Simulation summary

β-Ga2O3 (C2/m), Ca on Ga's site next to a vacancy of Ga, charge -1, spin 1/2, on the Ga site with 4 O at a mean 1.84 Å and the Ga site with 6 O at a mean 2.00 Å, about C1 symmetry, nucleus: Ga with 4 O at 1.80 to 1.97 Å, 2.71 Å from the atom with the most spin by DD-PBE0 on HSE06 geometries (remark: the isotropic part lacks core polarization) => ⁶⁹Ga isotropic hyperfine coupling -43.0 MHz, b(⁶⁹Ga) (axial hf term, A∥ = a + 2b) -1.58 MHz
wurtzite GaN (P63mc), S on N's site next to a vacancy of N, charge +1, spin 1/2, about C1 symmetry, nucleus: Ga with 4 N at 1.94 to 1.95 Å, 3.16 Å from the atom with the most spin by HSE06 (remark: the isotropic part lacks core polarization) => ⁶⁹Ga isotropic hyperfine coupling 53.5 MHz, b(⁶⁹Ga) (axial hf term, A∥ = a + 2b) 4.02 MHz
cubic AsGa, Te_{As}-As_{Ga} complex, charge 0, spin 1/2, about C3v symmetry, nucleus: Ga with 4 As at 2.45 to 2.46 Å, 8.11 Å from the atom with the most spin, mean of 6 alike by PBEsol on HSE06 geometries (remark: the isotropic part lacks core polarization) => ⁶⁹Ga isotropic hyperfine coupling 75.6 MHz, b(⁶⁹Ga) (axial hf term, A∥ = a + 2b) 0.96 MHz
zinc blende GaP, Va_{P}-Si_{Ga} complex, charge -1, spin 1/2, about C1 symmetry, nucleus: Ga with 3 P at 2.40 to 2.55 Å and 1 Ga at 2.69 Å, 3.45 Å from the atom with the most spin by PBEsol on HSE06 geometries (remark: a lower, rearranged state exists; the isotropic part lacks core polarization) => ⁶⁹Ga isotropic hyperfine coupling 242 MHz, b(⁶⁹Ga) (axial hf term, A∥ = a + 2b) 4.89 MHz